DFT results

Neutral interstitial Li (Li_i) in lithium fluoride (Li-rich environment, 54 atoms per supercell) was studied in PET-OMat-S (machine-learned potential), where its formation energy equals 1.29 eV.
A neutral Ga vacancy (V_Ga) in tetragonal strontium lanthanum gallate [I4mm, no. 107] (pure-element reservoirs, 35-atom supercell) was studied in MACE-MPA-0 (machine-learned potential), where its formation energy equals 6.84 eV.
Within PW91, a neutral Hf vacancy in MgHfO3 [R3c] (40-atom cell, from the pure elements) (remark: doubtful: it includes the strain energy of another functional's geometry) is found to have a formation energy of 16.46 eV.
Within PW91, a neutral Nb vacancy (V_Nb) in cubic TiNbRu2 intermetallic [Fm-3m, no. 225] (pure-element reservoirs, 32-atom supercell) (remark: doubtful: it includes the strain energy of another functional's geometry) is found to have a formation energy of 0.88 eV.
Within PET-OMat-S (machine-learned potential), a neutral In vacancy (V_In) in orthorhombic InAlN2 (indium aluminum nitride) [Pmn2_1, no. 31] (pure-element reservoirs, 32-atom supercell) is found to have a formation energy of 5.58 eV.
Within SevenNet-0 (machine-learned potential), neutral interstitial Se (Se_i) in trigonal MgZn2S2Se [P3m1, no. 156] (pure-element reservoirs, 24-atom supercell) is found to have a formation energy of 2.09 eV.
The neutral B interstitial (B_i) in trigonal Nb3C2I [P-3m1, no. 164] (pure-element reservoirs, 24-atom supercell) was studied in LDA (remark: doubtful: it includes the strain energy of another functional's geometry), where its formation energy equals 1.95 eV.
Within PBEsol, a neutral In vacancy (site 4 of 4) in In4GaAs2Sb3 [Cm] (30-atom cell, from the pure elements) (remark: doubtful) is found to have a formation energy of 1.87 eV.
Within SCAN, a neutral Ti vacancy (V_Ti) in tetragonal Hf3TiN4 (hafnium titanium nitride) [I4/mmm, no. 139] (pure-element reservoirs, 32-atom supercell) (remark: doubtful: it includes the strain energy of another functional's geometry) is found to have a formation energy of 1.62 eV.
Within optB88-vdW, a neutral Se vacancy (V_Se) (next to 3 Ti) in hexagonal TiMoSe4 (titanium molybdenum selenide) [P-6m2, no. 187] (pure-element reservoirs, 24-atom supercell) (remark: doubtful: it includes the strain energy of another functional's geometry) is found to have a formation energy of 1.51 eV.
The neutral O interstitial (O_i) in L12 NiPt3 (Pt-rich environment, 32 atoms per supercell) was studied in r2SCAN (remark: doubtful: it includes the strain energy of another functional's geometry), where its formation energy equals 2.45 eV.
Neutral interstitial P (P_i) in orthorhombic ScAlPAs [Pmn2_1, no. 31] (pure-element reservoirs, 32-atom supercell) was studied in PBEsol, where its formation energy equals 0.88 eV.